Calculated properties

formula & symmetry & case & theory & remark & result \\
\hline
ZrLi$_2$TeO$_6$ & R3, #146 & (0001) in-plane biaxial strain of +1.6% & LDA+SOC & - & E(ε) − E(0) 3.627 meV per atom; mean in-plane stress σ$_∥$ (positive = tensile) 3.448 GPa \\
LaCuOTe & P4/nmm & +4.5% shear strain between [110] and [001] & PET-OMAD-S (machine-learned potential) & - & E(ε) − E(0) -1.874 meV per atom; σ$_{shear}$ 0.133 GPa \\
VNbO$_4$ & Cmmm, #65 & +2.25% [001] uniaxial strain & MACE-MPA-0 (machine-learned potential) & - & E(ε) − E(0) 4.512 meV per atom; uniaxial stress (tension positive) 5.529 GPa \\
VFe2Al & Fm-3m & +1% biaxial strain in the (110) plane & PBE & - & E(ε) − E(0) 3.094 meV per atom; mean in-plane stress σ$_∥$ (positive = tensile) 4.261 GPa \\
zinc-blende AlN & - & -1% [001] uniaxial strain & r2SCAN & - & E(ε) − E(0) 0.620 meV per atom; uniaxial stress (tension positive) -1.887 GPa \\
t-HfO$_2$ & - & under uniaxial strain of +2% in the [001] direction, other dimensions fixed & PBEsol & - & E(ε) − E(0) 3.915 meV per atom; uniaxial stress (tension positive) 6.109 GPa \\
ordered Hf$_{0.5}$Zr$_{0.5}$SiO$_4$ & I$\bar{4}$m2, #119 & (001) in-plane biaxial strain of +1.5% & SevenNet-l3i5 (machine-learned potential) & - & E(ε) − E(0) 5.215 meV per atom; mean in-plane stress σ$_∥$ (positive = tensile) 4.830 GPa \\
H$_2$CdO$_2$ & P$\bar{3}$m1, #164 & (0001) in-plane biaxial strain of -1% & MACE-MPA-0+D3(BJ) (machine-learned potential) & - & E(ε) − E(0) 0.902 meV per atom; mean in-plane stress σ$_∥$ (positive = tensile) -1.434 GPa \\
AlIn$_5$N$_6$ & P3m1, #156 & (0001) in-plane biaxial strain of +0.75% & PET-MAD-S 1.6 (machine-learned potential) & - & E(ε) − E(0) 1.372 meV per atom; mean in-plane stress σ$_∥$ (positive = tensile) 1.974 GPa \\
BaCd$_{2}$CSe & P3m1 & biaxially strained by +1% in the (0001) plane & PBEsol & - & E(ε) − E(0) 1.354 meV per atom; mean in-plane stress σ$_∥$ (positive = tensile) 0.980 GPa \\
GaN & - & (0001) in-plane biaxial strain of +3% & PET-OMAD-S (machine-learned potential) & - & E(ε) − E(0) 24.46 meV per atom; mean in-plane stress σ$_∥$ (positive = tensile) 10.85 GPa \\
Pt10HgPbSi2 & Pmmm & -1.5% biaxial strain in the (100) plane, other dimensions held & PET-OMat-S (machine-learned potential) & - & E(ε) − E(0) 9.187 meV per atom; mean in-plane stress σ$_∥$ (positive = tensile) -6.156 GPa \\
GaAl2N3 & P3m1 & +3% uniaxial strain along [0001], other dimensions held & SevenNet-0 (machine-learned potential) & - & E(ε) − E(0) 11.53 meV per atom; uniaxial stress (tension positive) 10.98 GPa \\
RuLuB & P$\bar{6}$2m, #189 & +2% equibiaxial strain in (0001), other strain components zero & PET-OMAD-S (machine-learned potential) & - & E(ε) − E(0) 12.94 meV per atom; mean in-plane stress σ$_∥$ (positive = tensile) 7.355 GPa \\
KMnP & P4/nmm & +3% biaxial strain in the (001) plane & PET-OMat-S (machine-learned potential) & not the ground state & E(ε) − E(0) 5.736 meV per atom; mean in-plane stress σ$_∥$ (positive = tensile) 1.149 GPa \\
AlGa$_2$Sb$_3$ & I$\bar{4}$m2, #119 & -3% equibiaxial strain in (001), other strain components zero & MACE-MPA-0 (machine-learned potential) & - & E(ε) − E(0) 20.30 meV per atom; mean in-plane stress σ$_∥$ (positive = tensile) -3.892 GPa \\
Fe4Co3Ni & Pmm2 & -2% biaxial strain in the (010) plane & EAM (force field) & - & E(ε) − E(0) 9.682 meV per atom; mean in-plane stress σ$_∥$ (positive = tensile) -7.342 GPa \\
ordered Sn$_{0.5}$Si$_{0.25}$Ge$_{0.25}$O$_2$ & Pmmm, #47 & (001) in-plane biaxial strain of +2% & PET-OMAD-S (machine-learned potential) & - & E(ε) − E(0) 14.53 meV per atom; mean in-plane stress σ$_∥$ (positive = tensile) 10.63 GPa \\
Ba$_3$AsPO$_8$ & R3m, #160 & +4.5% [0001] uniaxial strain & r2SCAN & doubtful & E(ε) − E(0) 9.904 meV per atom \\
rutile (TiO$_2$) & - & (001) in-plane biaxial strain of +1.5% & PBE & - & E(ε) − E(0) 4.402 meV per atom; mean in-plane stress σ$_∥$ (positive = tensile) 4.711 GPa \\
Cr$_2$SrAs$_2$ & I4/mmm, #139 & +1.2% [001] uniaxial strain & PET-OMat-S (machine-learned potential) & doubtful: it relaxed to a cell whose proportions differ from the given one's by over 8% & E(ε) − E(0) 0.392 meV per atom; uniaxial stress (tension positive) 0.565 GPa \\
CoVSi & F$\bar{4}$3m, #216 & (001) in-plane biaxial strain of +3% & LDA & - & E(ε) − E(0) 26.45 meV per atom; mean in-plane stress σ$_∥$ (positive = tensile) 10.88 GPa \\
BiBaLi & P$\bar{6}$2m, #189 & +1% [0001] uniaxial strain & PBE & - & E(ε) − E(0) 0.375 meV per atom; uniaxial stress (tension positive) 0.422 GPa \\
PbBaOS & R3m, #160 & +1% [0001] uniaxial strain & RPBE & - & E(ε) − E(0) 0.447 meV per atom; uniaxial stress (tension positive) 0.543 GPa \\
Cd3Ga2SnO8 & Cm & +2.4% biaxial strain in the (001) plane & SevenNet-0 (machine-learned potential) & - & E(ε) − E(0) 7.638 meV per atom; mean in-plane stress σ$_∥$ (positive = tensile) 3.798 GPa \\
ordered Mg$_{0.1}$Cd$_{0.1}$Zn$_{0.8}$O & P3m1, #156 & under uniaxial strain of +2% in the [1$\bar{1}$00] direction, other dimensions fixed & PBEsol & - & E(ε) − E(0) 2.594 meV per atom; uniaxial stress (tension positive) 3.684 GPa \\
wurtzite GaSb & P63mc & -1% biaxial strain in the (10-10) plane & PET-OMAD-S (machine-learned potential) & - & E(ε) − E(0) 1.701 meV per atom; mean in-plane stress σ$_∥$ (positive = tensile) -0.972 GPa \\
Ni$_4$Pd$_4$PtFe$_3$ & Pmm2, #25 & +2.25% shear deformation between [100] and [010] & MACE-MPA-0 (machine-learned potential) & - & E(ε) − E(0) 2.296 meV per atom; σ$_{shear}$ 2.459 GPa \\
Ni$_2$Fe$_3$ & P4/mmm, #123 & (001) in-plane biaxial strain of +2.4% & PET-OMat-S (machine-learned potential) & - & E(ε) − E(0) 7.812 meV per atom; mean in-plane stress σ$_∥$ (positive = tensile) 4.282 GPa \\
GaRbO$_2$ & Fd$\bar{3}$m, #227 & (001) in-plane biaxial strain of +2% & PET-OMat-S (machine-learned potential) & - & E(ε) − E(0) 2.316 meV per atom; mean in-plane stress σ$_∥$ (positive = tensile) 0.984 GPa \\
ordered CdSe$_{0.2}$Te$_{0.8}$ & R3m, #160 & +1.6% equibiaxial strain in (0001), other strain components zero & MACE-MPA-0 (machine-learned potential) & - & E(ε) − E(0) 4.370 meV per atom; mean in-plane stress σ$_∥$ (positive = tensile) 1.195 GPa \\
Sn$_3$ZrS$_8$ & R$\bar{3}$m, #166 & +3% equibiaxial strain in (0001), other strain components zero & PBEsol & - & E(ε) − E(0) 11.00 meV per atom; mean in-plane stress σ$_∥$ (positive = tensile) 2.621 GPa \\